Compound  Symmetry  Case  Functional  Remark  Result
a-SiO2 with CH3 bonded to surface Si at 4.1 groups/nm²  -  O atom (in a molecule with no bond to the surface; bonded to C and Hf) of intact adsorbed Hf(MeCp)2Me(OMe), coverage = 0.69/nm2  HSE06 ΔSCF on r2SCAN+rVV10 geometries  not checked against measurements; one small patch, and a learned potential made the glass  core-level O 1s binding-energy shift (relative to O bonded to C and Hf in gaseous Hf(MeCp)2Me(OMe)) -0.77 eV
m-hafnium(IV) oxide  -  Sn incorporated on the Hf sublattice (Sn_Hf), charge state -2  PBEsol  -  d(Sn–O) for the 4th nearest O atom 2.38 angstrom; bond-stretching force constant k between Sn and its 4th closest O atom 1.3 eV/Å²; d(Sn–O) for the 5th nearest O atom 2.46 angstrom; bond-stretching force constant k between Sn and its 5th closest O atom 0.5 eV/Å²; d(Sn–O) for the 6th nearest O atom 2.52 angstrom; bond-stretching force constant k between Sn and its 6th closest O atom 0.7 eV/Å²
YSi  Cmcm  0.2 at.% excess Si  RPBE + transition-state theory with r2SCAN vibrations  the same calculation in r2SCAN missed its lab check on diffusion in compounds; a lower path may exist  Arrhenius activation energy of the b-axis net-transport diffusion coefficient (not the tracer one) of Si at 300 °C 2.01 eV; log₁₀ of the b-axis Si diffusivity for net mass transport (not the tracer diffusivity) in cm²/s at 100 °C -32.6; log₁₀ of the b-axis Si diffusivity for net mass transport (not the tracer diffusivity) in cm²/s at 300 °C -23.1; log₁₀ of the b-axis Si diffusivity for net mass transport (not the tracer diffusivity) in cm²/s at 400 °C -20.5
free-standing monolayer WSe2 (2H) under 4% biaxial tension  -  -  rev-vdW-DF2  such values missed their lab check  VBM relative to the vacuum level -5.42 eV
single Ni adatom on θ-TaN(0001), with a full layer of NH in the places of the next N  -  -  transition-state theory on RPBE with rev-vdW-DF2's prefactor  the same calculation in r2SCAN+rVV10 missed its lab check on barriers; an idealized termination  rate constant k_hop(25 °C) per path, easiest direction 1400 s⁻¹; rate constant k_hop(100 °C) per path, easiest direction 130000 s⁻¹; rate constant k_hop(250 °C) per path, easiest direction 2.4e+07 s⁻¹; rate constant k_hop(400 °C) per path, easiest direction 4.2e+08 s⁻¹
BuSH adsorbed on hydroxylated monoclinic ZrO2(-111), with 4.5 bridging OH per nm²  -  not dissociated, surface concentration 0.75E14 cm-2  ωB97M-V//r2SCAN+rVV10  not checked against measurements; at best metastable, as a reacted form is lower in r2SCAN+rVV10; a bond of the surface opens  adsorption energy (negative if bound) -1.06 eV
the reaction cyclo[CH2CH2CH2CHCH]* → cyclo[CH2CH2CHCHCH]* + H* on Si-terminated CoSi2(111)  -  -  optB88-vdW//rev-vdW-DF2  not checked against measurements  ΔE_rxn (species adsorbed separately) 0.18 eV
ion-pair production in the gas phase (e + CH3CHF2 → CH3CHF⁺ + F⁻ + e)  -  parent molecule: 1,1-difluoroethane  ωB97M-V//ωB97X-D3(BJ)  not checked against measurements  thermodynamic threshold (T = 0 K) 9.61 eV
a-InGaZnO4  -  O atom (bonded to 3 In and 1 Ga; 3.75 Å from the defect) at interstitial H (charge -1; as a hydroxyl; nearest metals Zn at 2.4 Å, Ga at 2.4 Å, Zn at 2.7 Å, In at 3.1 Å and In at 3.3 Å)  HSE06 on r2SCAN geometries  such values missed their lab check; a learned potential made the glass; metals trap two of the electrons, and in HSE06 such forms are almost never as stable as charge +1; includes a lasting rearrangement of the glass  ¹⁷O QCC (C_Q) 4.59 MHz
an isolated pair of neutral Cl and Ta atoms  -  lowest electronic state found  scalar-relativistic r2SCAN  -  energy difference ΔE between the second-lowest and lowest electronic configurations found at a separation of 0.7 Å 0.05 eV; energy difference ΔE between the second-lowest and lowest electronic configurations found at a separation of 0.8 Å 0.24 eV; energy difference ΔE between the second-lowest and lowest electronic configurations found at a separation of 0.9 Å 0.78 eV; energy difference ΔE between the second-lowest and lowest electronic configurations found at a separation of 1 Å 0.86 eV; energy difference ΔE between the second-lowest and lowest electronic configurations found at a separation of 1.1 Å 0.66 eV; energy difference ΔE between the second-lowest and lowest electronic configurations found at a separation of 1.2 Å 0.72 eV
thermal ALD of CuAl2 on Al-terminated θ-CuAl2(001) from Cu(P(CH3)3)Cp, then AlH(CH3)2  -  doses: 10 Pa for 2 s then 100 Pa for 10 s, with 5 s purges  a mean-field microkinetic model on optB88-vdW//rev-vdW-DF2 (worse than guessing on published processes)  this model missed its lab check; the precursor already loosens a ligand as it lands; the model has no sink for the precursor's carbon, so any that stays limits growth; saturation is unsure, as dense layers rebuild the surface; the cycles deposit an excess of the co-reactant's metal, with solid Al4C3 favoured; the co-reactant alone keeps depositing its own metal  net GPC (Al, 300 °C) 180000 atoms/nm²; net GPC (Cu, 300 °C) 0.00 atoms/nm²
TiO2 (anatase, 12 f.u.) with 2 of the Ti sites occupied by Bi and 1 of the O sites vacant  -  space group P1, lowest-energy configuration sampled, fully relaxed at zero pressure, a ≤ b in the parent anatase frame, single domain, strain held fixed, 0 K  LDA  the same calculation in r2SCAN+rVV10 missed its lab check; the anatase cell is partly reconstructed  lowest principal static dielectric constant 20.7; middle eigenvalue of the static dielectric tensor 29.6; ε_static (largest eigenvalue) 31.4